## corundum-type Ta2Mg4O9
QSGW with the vertex results
QP energy gap at the vertex-corrected QSGW level: 7.93 eV
lowest direct QP bandgap (QSGW incl. vertex correction): 7.93 eV

## Sr2PtTiO6 (I4/m), interstitial Co
the study of a defect (r2SCAN, against HSE06's band edges) results
defect formation energy at mid-gap under the most favorable growth conditions: 4.72 eV
interstitial E_f at EF = Eg/2 (elemental chemical potential): 2.41 eV

## LaSnBi (Cmcm)
r2SCAN+rVV10 results
shear modulus: 35 GPa
Young's modulus: 88 GPa

## hexagonal Tc3Th5(10-12) surface (P6_3/mcm)
PBEsol results
surface formation energy: 1.2 J m-2